Calculated properties

DFT (r2SCAN) predicts that Ba1 In1 Sr4 (P4/mmm) has a cell volume per atom of 50.1 Å³ per atom.
DFT (r2SCAN) predicts that In1 Mn1 Ti2 (P4/mmm) has a cell volume per atom of 16.8 Å³ per atom.
DFT (r2SCAN) predicts that Au2 Ni1 Sc1 (I-4m2) has a cell volume per atom of 16.0 Å³ per atom.
DFT (r2SCAN) gives Sr2NiPd3Ga4 (P-4m2) a cell volume per atom of 19.4 Å³ per atom.
DFT (r2SCAN) predicts that Co3 Fe1 Zr2 (P6_3/mmc) has a cell volume per atom of 14.2 Å³ per atom.
DFT (r2SCAN) gives Au2 Pt1 Sr3 (Cmmm) a cell volume per atom of 26.5 Å³ per atom.
DFT (r2SCAN) predicts that Pd6 Sb1 V1 (P4/mmm) has a cell volume per atom of 15.4 Å³ per atom.
DFT (r2SCAN) gives Ni1 Pt8 Ru2 (C2/m) a cell volume per atom of 14.7 Å³ per atom.
r2SCAN+rVV10 predicts that In2 Mg1 Po4 (I-42m) has a cell volume per atom of 37.7 Å³ per atom.
r2SCAN+U predicts that Ca2 Mn1 O6 Sb1 (P-1) has a cell volume per atom of 11.7 Å³ per atom.
DFT (r2SCAN) predicts that Mn2 Si1 Ti1 (Fm-3m) has a cell volume per atom of 11.9 Å³ per atom.
r2SCAN+rVV10 gives Ba2 Br1 H1 O1 (Cmme) a cell volume per atom of 25.7 Å³ per atom.
r2SCAN+U gives Br8 Np1 Pb2 Rb1 (P2/m) a cell volume per atom of 39.0 Å³ per atom.
DFT (r2SCAN) gives Ag4 Ga1 In1 Li2 (P4/mmm) a cell volume per atom of 16.7 Å³ per atom.
r2SCAN+rVV10 gives Bi3 La1 Sn2 (Pmc2_1) a cell volume per atom of 32.5 Å³ per atom.
r2SCAN+rVV10 predicts that Br8 Na6 Tl1 (Fm-3m) has a cell volume per atom of 27.4 Å³ per atom.